Relaxed structures from a DFT study of Cu at the coincidence interface of Mo(110) with Si-terminated 3C-SiC(111)

They can include metastable forms and reference structures, such as a clean host or a free molecule. Learned potentials proposed many of the starting structures, and made any amorphous part.

A slab (C40CuMo69Si40, net moment 2 μB), relaxed in r2SCAN with the first 32 atoms held:
150
Lattice="-2.7286 7.7175 0 -10.9142 0 0 0 0 34.14" pbc="T T F"
Si -5.492 0.038 13.994
Si -0.035 0.038 13.994
Si -10.912 3.148 14.042
Si -5.455 3.148 14.042
Si -8.202 4.701 14.045
Si -2.745 4.701 14.045
Si -10.917 6.227 13.978
Si -5.46 6.227 13.978
Si -8.182 1.572 14.055
Si -2.725 1.572 14.055
C -7.278 0.025 14.513
C -1.821 0.025 14.513
C -10.006 4.699 14.537
C -4.549 4.699 14.537
C -12.711 6.24 14.628
C -7.254 6.24 14.628
C -7.26 3.145 14.731
C -1.803 3.145 14.731
C -10.028 1.592 14.758
C -4.571 1.592 14.758
Mo -12.339 5.031 16.548
Mo -6.882 5.031 16.548
Mo -11.343 2.441 16.65
Mo -8.581 2.448 16.601
Mo -5.886 2.441 16.65
Mo -3.124 2.448 16.601
Mo -13.046 7.61 16.584
Mo -10.358 7.602 16.65
Mo -7.589 7.61 16.584
Mo -4.901 7.602 16.65
Mo -9.587 5.02 16.657
Mo -4.13 5.02 16.657
Si -5.511 0.048 6.502
Si -0.054 0.048 6.503
Si -8.242 1.587 6.505
Si -2.785 1.587 6.505
Si -10.97 3.135 6.501
Si -5.513 3.135 6.501
Si -8.239 4.677 6.5
Si -2.782 4.677 6.501
Si -10.967 6.224 6.502
Si -5.509 6.224 6.502
C -7.318 0.047 7.099
C -1.861 0.047 7.099
C -10.052 1.593 7.099
C -4.594 1.593 7.099
C -7.324 3.131 7.096
C -1.867 3.131 7.096
C -10.049 4.68 7.096
C -4.592 4.68 7.096
C -12.776 6.221 7.095
C -7.319 6.221 7.095
Si -7.311 0.047 8.999
Si -1.854 0.047 8.999
Si -10.044 1.594 9.001
Si -4.587 1.594 9.001
Si -7.317 3.132 8.998
Si -1.86 3.132 8.998
Si -10.041 4.679 8.997
Si -4.584 4.679 8.997
Si -12.766 6.221 8.997
Si -7.309 6.221 8.997
C -9.122 0.053 9.606
C -3.665 0.053 9.606
C -6.401 1.59 9.62
C -0.944 1.59 9.62
C -9.128 3.137 9.62
C -3.671 3.137 9.62
C -11.853 4.671 9.606
C -6.396 4.671 9.606
C -9.118 6.22 9.612
C -3.66 6.22 9.612
Si -9.112 0.05 11.498
Si -3.655 0.05 11.498
Si -6.395 1.593 11.516
Si -0.938 1.593 11.516
Si -9.121 3.14 11.52
Si -3.664 3.14 11.52
Si -11.844 4.674 11.501
Si -6.387 4.674 11.501
Si -9.115 6.217 11.507
Si -3.658 6.217 11.507
C -10.914 0.053 12.111
C -5.456 0.052 12.111
C -8.213 1.604 12.144
C -2.756 1.604 12.144
C -10.937 3.124 12.139
C -5.48 3.124 12.139
C -8.185 4.675 12.132
C -2.728 4.674 12.132
C -10.934 6.219 12.082
C -5.477 6.219 12.082
Mo -9.497 1.16 18.835
Mo -6.762 1.178 18.794
Mo -4.042 1.161 18.835
Mo -1.302 1.177 18.795
Mo -10.44 3.724 18.786
Mo -7.705 3.747 18.823
Mo -4.987 3.725 18.781
Mo -2.247 3.744 18.821
Mo -11.348 6.297 18.821
Mo -8.592 6.312 18.84
Mo -5.894 6.301 18.823
Mo -3.132 6.311 18.838
Mo -11.336 2.45 21.038
Mo -8.603 2.449 21.037
Mo -5.872 2.453 21.044
Mo -3.149 2.454 21.019
Mo -12.23 5.015 21.043
Mo -6.776 5.018 21.031
Mo -4.05 5.036 21.043
Mo -13.143 7.597 21.032
Mo -7.703 7.602 21.038
Mo -9.516 5.035 21.054
Mo -10.421 7.59 21.066
Mo -4.967 7.591 21.058
Mo -6.793 1.141 23.282
Mo -9.523 1.167 23.273
Mo -4.062 1.153 23.274
Mo -1.324 1.169 23.251
Mo -10.416 3.743 23.285
Mo -7.7 3.736 23.267
Mo -4.963 3.736 23.258
Mo -2.227 3.748 23.271
Mo -11.336 6.323 23.287
Mo -8.594 6.303 23.274
Mo -5.887 6.319 23.257
Mo -3.137 6.303 23.261
Mo -5.863 2.494 25.44
Mo -8.56 2.439 25.517
Mo -3.133 2.434 25.52
Mo -11.328 2.463 25.493
Mo -9.527 5.021 25.499
Mo -4.06 5.032 25.485
Mo -6.82 5.052 25.498
Mo -10.425 7.547 25.475
Mo -13.134 7.602 25.525
Mo -4.959 7.585 25.483
Mo -12.259 5.031 25.552
Mo -7.734 7.623 25.564
Cu -6.77 1.346 27.489
Mo -7.695 3.842 27.533
Mo -3.962 1.152 27.569
Mo -9.624 1.266 27.605
Mo -10.398 3.615 27.57
Mo -5.042 3.727 27.576
Mo -2.288 3.698 27.576
Mo -5.763 6.274 27.63
Mo -3.258 6.319 27.628
Mo -1.305 1.134 27.651

A slab (C40CuMo69Si40, net moment 4.9 μB), relaxed in r2SCAN with the first 32 atoms held:
150
Lattice="-2.7286 7.7175 0 -10.9142 0 0 0 0 34.14" pbc="T T F"
Si -5.492 0.038 13.994
Si -0.035 0.038 13.994
Si -10.912 3.148 14.042
Si -5.455 3.148 14.042
Si -8.202 4.701 14.045
Si -2.745 4.701 14.045
Si -10.917 6.227 13.978
Si -5.46 6.227 13.978
Si -8.182 1.572 14.055
Si -2.725 1.572 14.055
C -7.278 0.025 14.513
C -1.821 0.025 14.513
C -10.006 4.699 14.537
C -4.549 4.699 14.537
C -12.711 6.24 14.628
C -7.254 6.24 14.628
C -7.26 3.145 14.731
C -1.803 3.145 14.731
C -10.028 1.592 14.758
C -4.571 1.592 14.758
Mo -12.339 5.031 16.548
Mo -6.882 5.031 16.548
Mo -11.343 2.441 16.65
Mo -8.581 2.448 16.601
Mo -5.886 2.441 16.65
Mo -3.124 2.448 16.601
Mo -13.046 7.61 16.584
Mo -10.358 7.602 16.65
Mo -7.589 7.61 16.584
Mo -4.901 7.602 16.65
Mo -9.587 5.02 16.657
Mo -4.13 5.02 16.657
Cu -7.338 0.049 4.807
Si -5.602 0.045 6.499
Si -0.045 0.051 6.486
Si -8.199 1.519 6.492
Si -2.792 1.585 6.502
Si -10.96 3.141 6.492
Si -5.515 3.134 6.48
Si -8.244 4.666 6.482
Si -2.769 4.684 6.49
Si -5.517 6.226 6.499
Si -10.924 6.293 6.491
C -1.859 0.047 7.084
C -10.033 1.593 7.074
C -4.611 1.577 7.066
C -7.326 3.114 7.071
C -1.865 3.13 7.083
C -10.052 4.696 7.073
C -4.589 4.681 7.078
C -12.756 6.23 7.073
C -7.337 6.229 7.059
C -7.321 0.047 7.299
Si -1.853 0.047 8.986
Si -10.037 1.591 8.99
Si -4.595 1.589 8.987
Si -7.317 3.125 8.986
Si -1.859 3.133 8.988
Si -10.04 4.685 8.989
Si -4.583 4.679 8.982
Si -12.758 6.226 8.988
Si -7.317 6.224 8.981
Si -7.311 0.047 9.104
C -9.137 0.055 9.638
C -3.666 0.053 9.593
C -0.941 1.591 9.607
C -9.127 3.138 9.608
C -3.673 3.135 9.605
C -11.851 4.673 9.598
C -6.398 4.672 9.587
C -9.109 6.207 9.644
C -3.658 6.22 9.599
C -6.394 1.604 9.651
Si -9.123 0.05 11.514
Si -3.655 0.05 11.491
Si -6.389 1.603 11.53
Si -0.937 1.594 11.509
Si -9.12 3.139 11.515
Si -3.663 3.139 11.512
Si -11.843 4.675 11.496
Si -6.387 4.675 11.492
Si -9.108 6.207 11.523
Si -3.658 6.216 11.5
C -10.921 0.052 12.117
C -5.454 0.053 12.115
C -8.214 1.605 12.148
C -2.756 1.605 12.138
C -10.936 3.123 12.135
C -5.475 3.131 12.143
C -8.18 4.668 12.138
C -2.728 4.674 12.126
C -10.934 6.218 12.087
C -5.477 6.219 12.076
Mo -9.495 1.163 18.833
Mo -6.76 1.181 18.795
Mo -4.04 1.162 18.834
Mo -1.3 1.178 18.796
Mo -10.438 3.725 18.785
Mo -7.704 3.749 18.822
Mo -4.985 3.727 18.782
Mo -2.246 3.747 18.823
Mo -11.346 6.3 18.822
Mo -8.59 6.314 18.84
Mo -5.892 6.303 18.823
Mo -3.131 6.313 18.837
Mo -11.334 2.454 21.033
Mo -8.599 2.452 21.036
Mo -5.868 2.456 21.047
Mo -3.149 2.459 21.018
Mo -12.228 5.018 21.04
Mo -6.771 5.018 21.032
Mo -4.049 5.039 21.043
Mo -13.139 7.598 21.035
Mo -7.7 7.606 21.037
Mo -9.513 5.039 21.058
Mo -10.418 7.593 21.063
Mo -4.966 7.595 21.059
Mo -1.319 1.177 23.244
Mo -5.876 6.317 23.249
Mo -6.787 1.148 23.288
Mo -9.524 1.179 23.265
Mo -4.062 1.16 23.281
Mo -7.69 3.736 23.278
Mo -4.962 3.728 23.275
Mo -10.415 3.755 23.277
Mo -2.224 3.759 23.262
Mo -11.323 6.34 23.297
Mo -8.585 6.305 23.266
Mo -3.133 6.312 23.257
Mo -10.401 7.579 25.443
Mo -8.561 2.445 25.514
Mo -3.125 2.443 25.513
Mo -11.328 2.484 25.477
Mo -5.893 2.45 25.538
Mo -9.516 5.04 25.501
Mo -6.81 5.05 25.494
Mo -4.06 5.02 25.488
Mo -12.249 5.052 25.548
Mo -13.137 7.614 25.523
Mo -7.701 7.623 25.516
Mo -4.944 7.593 25.48
Mo -3.956 1.186 27.533
Mo -7.657 3.79 27.488
Mo -1.282 1.145 27.65
Mo -9.675 1.317 27.605
Mo -10.428 3.648 27.568
Mo -2.261 3.72 27.572
Mo -4.977 3.779 27.577
Mo -5.767 6.299 27.602
Mo -3.233 6.347 27.631

A slab (C40CuMo69Si40, net moment 2 μB), relaxed in r2SCAN with the first 32 atoms held:
150
Lattice="-2.7286 7.7175 0 -10.9142 0 0 0 0 34.14" pbc="T T F"
Si -5.492 0.038 13.994
Si -0.035 0.038 13.994
Si -10.912 3.148 14.042
Si -5.455 3.148 14.042
Si -8.202 4.701 14.045
Si -2.745 4.701 14.045
Si -10.917 6.227 13.978
Si -5.46 6.227 13.978
Si -8.182 1.572 14.055
Si -2.725 1.572 14.055
C -7.278 0.025 14.513
C -1.821 0.025 14.513
C -10.006 4.699 14.537
C -4.549 4.699 14.537
C -12.711 6.24 14.628
C -7.254 6.24 14.628
C -7.26 3.145 14.731
C -1.803 3.145 14.731
C -10.028 1.592 14.758
C -4.571 1.592 14.758
Mo -12.339 5.031 16.548
Mo -6.882 5.031 16.548
Mo -11.343 2.441 16.65
Mo -8.581 2.448 16.601
Mo -5.886 2.441 16.65
Mo -3.124 2.448 16.601
Mo -13.046 7.61 16.584
Mo -10.358 7.602 16.65
Mo -7.589 7.61 16.584
Mo -4.901 7.602 16.65
Mo -9.587 5.02 16.657
Mo -4.13 5.02 16.657
Si -5.511 0.048 6.502
Si -0.054 0.048 6.502
Si -8.242 1.587 6.505
Si -2.785 1.587 6.505
Si -10.97 3.136 6.501
Si -5.512 3.136 6.501
Si -8.239 4.677 6.5
Si -2.782 4.677 6.5
Si -10.966 6.224 6.502
Si -5.509 6.224 6.502
C -7.318 0.047 7.099
C -1.861 0.047 7.099
C -10.051 1.594 7.099
C -4.594 1.594 7.099
C -7.324 3.131 7.096
C -1.867 3.131 7.096
C -10.049 4.68 7.095
C -4.592 4.68 7.095
C -12.776 6.221 7.094
C -7.318 6.221 7.094
Si -7.311 0.047 8.998
Si -1.854 0.047 8.998
Si -10.044 1.594 9.001
Si -4.587 1.594 9.001
Si -7.317 3.132 8.998
Si -1.86 3.132 8.998
Si -10.041 4.679 8.997
Si -4.584 4.679 8.997
Si -12.766 6.221 8.996
Si -7.309 6.221 8.996
C -9.122 0.054 9.605
C -3.665 0.054 9.605
C -6.401 1.59 9.62
C -0.944 1.59 9.619
C -9.128 3.137 9.62
C -3.671 3.137 9.62
C -11.852 4.671 9.606
C -6.395 4.671 9.606
C -9.118 6.221 9.612
C -3.66 6.221 9.612
Si -9.112 0.05 11.498
Si -3.655 0.05 11.498
Si -6.395 1.593 11.516
Si -0.938 1.593 11.516
Si -9.121 3.14 11.52
Si -3.664 3.14 11.52
Si -11.844 4.674 11.501
Si -6.387 4.675 11.5
Si -9.115 6.217 11.507
Si -3.658 6.217 11.507
C -10.914 0.052 12.111
C -5.457 0.053 12.111
C -8.213 1.604 12.144
C -2.756 1.604 12.143
C -10.937 3.124 12.139
C -5.48 3.124 12.139
C -8.185 4.675 12.132
C -2.728 4.674 12.132
C -10.934 6.219 12.082
C -5.477 6.219 12.082
Mo -9.499 1.158 18.834
Mo -6.764 1.176 18.798
Mo -4.043 1.156 18.836
Mo -1.304 1.174 18.793
Mo -10.442 3.723 18.785
Mo -7.706 3.744 18.825
Mo -4.988 3.723 18.784
Mo -2.25 3.742 18.824
Mo -11.35 6.296 18.821
Mo -8.593 6.31 18.838
Mo -5.894 6.296 18.823
Mo -3.134 6.309 18.842
Mo -11.337 2.446 21.043
Mo -8.608 2.449 21.036
Mo -5.872 2.446 21.04
Mo -3.148 2.448 21.015
Mo -12.228 5.012 21.047
Mo -6.786 5.015 21.028
Mo -13.151 7.589 21.023
Mo -7.701 7.594 21.045
Mo -9.516 5.035 21.05
Mo -4.061 5.026 21.052
Mo -10.423 7.584 21.059
Mo -4.97 7.589 21.065
Mo -6.788 1.146 23.269
Mo -9.511 1.161 23.272
Mo -4.069 1.157 23.277
Mo -1.33 1.163 23.25
Mo -10.417 3.748 23.28
Mo -7.693 3.741 23.271
Mo -4.961 3.73 23.263
Mo -2.23 3.738 23.27
Mo -11.337 6.315 23.292
Mo -8.605 6.295 23.285
Mo -5.887 6.31 23.262
Mo -3.135 6.304 23.254
Mo -4.97 7.567 25.446
Mo -8.594 2.44 25.482
Mo -3.123 2.429 25.54
Mo -11.312 2.46 25.473
Mo -5.89 2.455 25.488
Mo -12.251 5.027 25.539
Mo -9.528 5.015 25.539
Mo -6.805 5.032 25.52
Mo -4.05 5.02 25.474
Mo -13.16 7.596 25.513
Mo -10.409 7.587 25.515
Mo -7.714 7.593 25.551
Mo -9.505 1.208 27.527
Mo -10.446 3.563 27.526
Cu -1.356 1.132 27.581
Mo -4.093 1.216 27.564
Mo -6.796 1.295 27.587
Mo -7.567 3.677 27.626
Mo -5.002 3.774 27.629
Mo -2.308 3.775 27.574
Mo -5.735 6.345 27.572
Mo -3.177 6.273 27.557

A slab (C40CuMo69Si40, net moment 2 μB), relaxed in r2SCAN with the first 32 atoms held:
150
Lattice="-2.7286 7.7175 0 -10.9142 0 0 0 0 34.14" pbc="T T F"
Si -5.492 0.038 13.994
Si -0.035 0.038 13.994
Si -10.912 3.148 14.042
Si -5.455 3.148 14.042
Si -8.202 4.701 14.045
Si -2.745 4.701 14.045
Si -10.917 6.227 13.978
Si -5.46 6.227 13.978
Si -8.182 1.572 14.055
Si -2.725 1.572 14.055
C -7.278 0.025 14.513
C -1.821 0.025 14.513
C -10.006 4.699 14.537
C -4.549 4.699 14.537
C -12.711 6.24 14.628
C -7.254 6.24 14.628
C -7.26 3.145 14.731
C -1.803 3.145 14.731
C -10.028 1.592 14.758
C -4.571 1.592 14.758
Mo -12.339 5.031 16.548
Mo -6.882 5.031 16.548
Mo -11.343 2.441 16.65
Mo -8.581 2.448 16.601
Mo -5.886 2.441 16.65
Mo -3.124 2.448 16.601
Mo -13.046 7.61 16.584
Mo -10.358 7.602 16.65
Mo -7.589 7.61 16.584
Mo -4.901 7.602 16.65
Mo -9.587 5.02 16.657
Mo -4.13 5.02 16.657
Si -5.511 0.048 6.502
Si -0.054 0.048 6.503
Si -8.242 1.587 6.505
Si -2.785 1.587 6.505
Si -10.97 3.135 6.502
Si -5.512 3.135 6.501
Si -8.239 4.677 6.5
Si -2.782 4.677 6.501
Si -10.966 6.224 6.502
Si -5.509 6.224 6.502
C -7.318 0.047 7.099
C -1.861 0.047 7.099
C -10.051 1.593 7.099
C -4.594 1.593 7.099
C -7.324 3.131 7.096
C -1.867 3.131 7.096
C -10.049 4.679 7.096
C -4.592 4.679 7.095
C -12.776 6.221 7.095
C -7.318 6.221 7.095
Si -7.311 0.047 8.999
Si -1.854 0.047 8.999
Si -10.044 1.594 9.001
Si -4.587 1.594 9.001
Si -7.317 3.132 8.998
Si -1.86 3.132 8.998
Si -10.041 4.678 8.997
Si -4.584 4.678 8.997
Si -12.766 6.22 8.997
Si -7.309 6.22 8.996
C -9.122 0.053 9.606
C -3.665 0.053 9.605
C -6.401 1.59 9.62
C -0.944 1.59 9.62
C -9.128 3.137 9.62
C -3.671 3.137 9.62
C -11.852 4.671 9.606
C -6.395 4.671 9.606
C -9.117 6.22 9.612
C -3.66 6.22 9.612
Si -9.112 0.05 11.498
Si -3.655 0.05 11.498
Si -6.395 1.593 11.516
Si -0.937 1.593 11.516
Si -9.121 3.139 11.52
Si -3.664 3.139 11.52
Si -11.844 4.674 11.501
Si -6.387 4.674 11.501
Si -9.115 6.217 11.507
Si -3.658 6.216 11.507
C -10.913 0.052 12.111
C -5.456 0.052 12.111
C -8.213 1.604 12.144
C -2.756 1.604 12.143
C -10.937 3.123 12.139
C -5.48 3.123 12.139
C -8.185 4.674 12.132
C -2.728 4.674 12.132
C -10.934 6.219 12.082
C -5.477 6.219 12.082
Mo -9.498 1.158 18.832
Mo -6.763 1.178 18.796
Mo -4.043 1.158 18.834
Mo -1.303 1.176 18.792
Mo -10.442 3.722 18.786
Mo -7.708 3.746 18.822
Mo -4.989 3.726 18.783
Mo -2.251 3.743 18.823
Mo -11.346 6.296 18.822
Mo -8.594 6.311 18.838
Mo -5.892 6.3 18.825
Mo -3.132 6.311 18.84
Mo -11.334 2.446 21.041
Mo -8.605 2.449 21.04
Mo -5.873 2.449 21.034
Mo -3.148 2.45 21.013
Mo -12.231 5.014 21.046
Mo -6.786 5.019 21.034
Mo -13.151 7.588 21.021
Mo -7.702 7.599 21.041
Mo -9.516 5.033 21.053
Mo -4.058 5.026 21.052
Mo -10.429 7.587 21.063
Mo -4.969 7.592 21.055
Mo -1.33 1.161 23.248
Mo -4.966 3.735 23.246
Mo -6.795 1.145 23.274
Mo -9.52 1.16 23.28
Mo -4.071 1.159 23.278
Mo -10.421 3.748 23.278
Mo -7.69 3.736 23.271
Mo -2.232 3.743 23.271
Mo -11.334 6.312 23.292
Mo -8.614 6.296 23.277
Mo -5.881 6.311 23.253
Mo -3.14 6.31 23.262
Mo -8.614 2.434 25.463
Mo -3.149 2.444 25.498
Mo -11.343 2.458 25.502
Mo -5.921 2.461 25.518
Mo -12.242 5.035 25.529
Mo -9.507 5.002 25.524
Mo -4.063 5.019 25.491
Mo -6.796 5.066 25.477
Mo -13.136 7.584 25.528
Mo -10.389 7.578 25.54
Mo -7.716 7.587 25.51
Mo -4.957 7.582 25.497
Mo -6.703 1.24 27.541
Cu -7.724 3.736 27.529
Mo -1.334 1.127 27.629
Mo -4.018 1.164 27.567
Mo -9.53 1.292 27.553
Mo -10.484 3.625 27.558
Mo -4.982 3.727 27.591
Mo -2.288 3.695 27.577
Mo -5.824 6.26 27.587
Mo -3.26 6.294 27.612

A slab (C40CuMo69Si40, net moment 2 μB), relaxed in r2SCAN with the first 32 atoms held:
150
Lattice="-2.7286 7.7175 0 -10.9142 0 0 0 0 34.14" pbc="T T F"
Si -5.492 0.038 13.994
Si -0.035 0.038 13.994
Si -10.912 3.148 14.042
Si -5.455 3.148 14.042
Si -8.202 4.701 14.045
Si -2.745 4.701 14.045
Si -10.917 6.227 13.978
Si -5.46 6.227 13.978
Si -8.182 1.572 14.055
Si -2.725 1.572 14.055
C -7.278 0.025 14.513
C -1.821 0.025 14.513
C -10.006 4.699 14.537
C -4.549 4.699 14.537
C -12.711 6.24 14.628
C -7.254 6.24 14.628
C -7.26 3.145 14.731
C -1.803 3.145 14.731
C -10.028 1.592 14.758
C -4.571 1.592 14.758
Mo -12.339 5.031 16.548
Mo -6.882 5.031 16.548
Mo -11.343 2.441 16.65
Mo -8.581 2.448 16.601
Mo -5.886 2.441 16.65
Mo -3.124 2.448 16.601
Mo -13.046 7.61 16.584
Mo -10.358 7.602 16.65
Mo -7.589 7.61 16.584
Mo -4.901 7.602 16.65
Mo -9.587 5.02 16.657
Mo -4.13 5.02 16.657
Si -5.511 0.048 6.502
Si -0.054 0.048 6.502
Si -8.242 1.587 6.504
Si -2.785 1.587 6.504
Si -10.969 3.136 6.501
Si -5.512 3.136 6.501
Si -8.239 4.677 6.5
Si -2.781 4.677 6.5
Si -10.966 6.224 6.502
Si -5.509 6.224 6.501
C -7.318 0.047 7.098
C -1.861 0.047 7.098
C -10.051 1.594 7.099
C -4.594 1.594 7.099
C -7.324 3.131 7.096
C -1.867 3.131 7.096
C -10.049 4.68 7.095
C -4.592 4.68 7.095
C -12.776 6.221 7.094
C -7.318 6.221 7.094
Si -7.311 0.047 8.998
Si -1.854 0.047 8.998
Si -10.044 1.594 9.001
Si -4.587 1.594 9.001
Si -7.317 3.132 8.998
Si -1.86 3.132 8.998
Si -10.041 4.679 8.997
Si -4.584 4.679 8.997
Si -12.766 6.221 8.996
Si -7.309 6.221 8.996
C -9.122 0.054 9.605
C -3.665 0.054 9.605
C -6.401 1.59 9.619
C -0.944 1.59 9.619
C -9.128 3.137 9.62
C -3.671 3.137 9.62
C -11.852 4.671 9.606
C -6.395 4.671 9.606
C -9.117 6.221 9.611
C -3.66 6.221 9.611
Si -9.112 0.05 11.497
Si -3.655 0.05 11.497
Si -6.394 1.593 11.516
Si -0.937 1.593 11.516
Si -9.121 3.14 11.52
Si -3.664 3.14 11.52
Si -11.844 4.674 11.5
Si -6.387 4.674 11.5
Si -9.115 6.217 11.507
Si -3.658 6.217 11.507
C -10.913 0.052 12.111
C -5.456 0.052 12.111
C -8.213 1.604 12.143
C -2.756 1.604 12.143
C -10.937 3.124 12.139
C -5.48 3.124 12.139
C -8.185 4.675 12.132
C -2.728 4.674 12.132
C -10.934 6.219 12.082
C -5.477 6.219 12.082
Mo -9.496 1.158 18.833
Mo -6.762 1.177 18.793
Mo -4.041 1.159 18.837
Mo -1.303 1.175 18.791
Mo -10.443 3.724 18.787
Mo -7.709 3.743 18.819
Mo -4.988 3.725 18.785
Mo -2.251 3.745 18.822
Mo -11.348 6.298 18.827
Mo -8.591 6.312 18.838
Mo -5.893 6.296 18.828
Mo -3.133 6.311 18.839
Mo -11.336 2.449 21.032
Mo -8.603 2.445 21.032
Mo -3.144 2.448 21.016
Mo -5.876 2.451 21.039
Mo -12.231 5.013 21.045
Mo -6.784 5.021 21.035
Mo -13.155 7.593 21.029
Mo -7.704 7.599 21.041
Mo -9.513 5.031 21.053
Mo -4.056 5.025 21.051
Mo -10.424 7.581 21.057
Mo -4.968 7.588 21.066
Mo -4.966 3.729 23.248
Mo -6.787 1.144 23.286
Mo -9.518 1.16 23.271
Mo -4.072 1.153 23.271
Mo -1.326 1.162 23.251
Mo -10.423 3.741 23.274
Mo -7.7 3.728 23.273
Mo -2.237 3.742 23.275
Mo -11.334 6.319 23.276
Mo -8.607 6.299 23.286
Mo -5.887 6.304 23.258
Mo -3.139 6.302 23.262
Mo -11.321 2.441 25.493
Mo -8.605 2.449 25.492
Mo -5.887 2.442 25.499
Mo -3.165 2.45 25.507
Mo -12.232 5.028 25.527
Mo -9.537 5.03 25.51
Mo -6.82 5.011 25.483
Mo -4.084 5.045 25.515
Mo -13.124 7.571 25.521
Mo -10.406 7.595 25.527
Mo -4.961 7.606 25.461
Mo -7.67 7.568 25.556
Cu -5.816 6.344 27.541
Mo -1.358 1.08 27.589
Mo -9.614 1.223 27.605
Mo -4.053 1.247 27.586
Mo -6.806 1.312 27.565
Mo -10.427 3.602 27.563
Mo -7.603 3.717 27.566
Mo -4.925 3.746 27.611
Mo -2.266 3.727 27.574
Mo -3.126 6.245 27.574

A slab (C40CuMo69Si40, net moment 9.8 μB), relaxed in r2SCAN with the first 32 atoms held:
150
Lattice="-2.7286 7.7175 0 -10.9142 0 0 0 0 34.14" pbc="T T F"
Si -5.492 0.038 13.994
Si -0.035 0.038 13.994
Si -10.912 3.148 14.042
Si -5.455 3.148 14.042
Si -8.202 4.701 14.045
Si -2.745 4.701 14.045
Si -10.917 6.227 13.978
Si -5.46 6.227 13.978
Si -8.182 1.572 14.055
Si -2.725 1.572 14.055
C -7.278 0.025 14.513
C -1.821 0.025 14.513
C -10.006 4.699 14.537
C -4.549 4.699 14.537
C -12.711 6.24 14.628
C -7.254 6.24 14.628
C -7.26 3.145 14.731
C -1.803 3.145 14.731
C -10.028 1.592 14.758
C -4.571 1.592 14.758
Mo -12.339 5.031 16.548
Mo -6.882 5.031 16.548
Mo -11.343 2.441 16.65
Mo -8.581 2.448 16.601
Mo -5.886 2.441 16.65
Mo -3.124 2.448 16.601
Mo -13.046 7.61 16.584
Mo -10.358 7.602 16.65
Mo -7.589 7.61 16.584
Mo -4.901 7.602 16.65
Mo -9.587 5.02 16.657
Mo -4.13 5.02 16.657
Si -5.509 0.048 6.498
Si -0.052 0.048 6.498
Si -8.241 1.59 6.499
Si -2.784 1.59 6.499
Si -10.969 3.135 6.498
Si -5.512 3.135 6.498
Si -8.239 4.677 6.497
Si -2.781 4.677 6.497
Si -10.966 6.221 6.496
Si -5.509 6.221 6.496
C -7.32 0.047 7.096
C -1.863 0.047 7.096
C -10.052 1.593 7.099
C -4.595 1.593 7.099
C -7.324 3.133 7.097
C -1.866 3.133 7.097
C -10.049 4.678 7.096
C -4.592 4.678 7.096
C -12.776 6.222 7.094
C -7.319 6.222 7.094
Si -7.312 0.047 8.997
Si -1.855 0.047 8.997
Si -10.045 1.594 9.001
Si -4.588 1.594 9.001
Si -7.317 3.133 8.999
Si -1.86 3.133 8.999
Si -10.041 4.678 8.998
Si -4.584 4.678 8.998
Si -12.767 6.221 8.996
Si -7.31 6.221 8.996
C -9.122 0.054 9.605
C -3.665 0.053 9.604
C -6.402 1.59 9.618
C -0.944 1.59 9.618
C -9.128 3.137 9.62
C -3.671 3.137 9.619
C -11.853 4.672 9.606
C -6.395 4.672 9.605
C -9.118 6.221 9.61
C -3.661 6.221 9.61
Si -9.112 0.05 11.498
Si -3.655 0.05 11.497
Si -6.395 1.593 11.515
Si -0.938 1.593 11.515
Si -9.121 3.14 11.52
Si -3.664 3.14 11.52
Si -11.844 4.675 11.501
Si -6.387 4.675 11.5
Si -9.115 6.217 11.506
Si -3.658 6.217 11.507
C -10.914 0.052 12.11
C -5.456 0.053 12.11
C -8.213 1.604 12.143
C -2.756 1.604 12.142
C -10.937 3.124 12.138
C -5.48 3.124 12.138
C -8.185 4.675 12.131
C -2.728 4.674 12.13
C -10.934 6.219 12.081
C -5.477 6.219 12.081
Mo -9.498 1.161 18.836
Mo -6.761 1.179 18.797
Mo -4.042 1.159 18.835
Mo -1.303 1.179 18.793
Mo -10.44 3.726 18.785
Mo -7.706 3.746 18.82
Mo -4.987 3.728 18.784
Mo -2.25 3.746 18.82
Mo -11.348 6.298 18.826
Mo -8.593 6.313 18.834
Mo -5.893 6.3 18.829
Mo -3.134 6.315 18.837
Mo -8.606 2.45 21.034
Mo -11.339 2.454 21.041
Mo -5.876 2.451 21.038
Mo -3.149 2.45 21.021
Mo -12.23 5.021 21.037
Mo -9.514 5.033 21.049
Mo -6.788 5.026 21.03
Mo -13.152 7.595 21.027
Mo -7.703 7.603 21.049
Mo -4.049 5.025 21.054
Mo -10.421 7.585 21.061
Mo -4.969 7.592 21.059
Mo -1.328 1.161 23.249
Mo -4.971 3.736 23.244
Mo -9.515 1.164 23.268
Mo -6.793 1.154 23.277
Mo -4.07 1.15 23.277
Mo -7.691 3.735 23.282
Mo -2.229 3.745 23.277
Mo -10.419 3.751 23.275
Mo -11.334 6.317 23.285
Mo -8.608 6.3 23.287
Mo -5.877 6.312 23.254
Mo -3.149 6.309 23.265
Mo -5.857 2.425 25.511
Mo -11.317 2.452 25.49
Mo -8.607 2.456 25.475
Mo -3.126 2.493 25.452
Mo -12.233 5.036 25.54
Mo -9.535 5.03 25.529
Mo -6.798 5.022 25.5
Mo -4.069 5.03 25.471
Mo -7.715 7.546 25.487
Mo -13.14 7.59 25.5
Mo -10.418 7.598 25.535
Mo -4.995 7.611 25.509
Cu -4.01 1.196 27.506
Mo -2.332 3.662 27.542
Mo -1.265 1.111 27.626
Mo -9.609 1.245 27.614
Mo -6.819 1.314 27.562
Mo -10.408 3.6 27.579
Mo -7.628 3.653 27.594
Mo -5.002 3.797 27.633
Mo -3.274 6.327 27.648
Mo -5.682 6.244 27.668
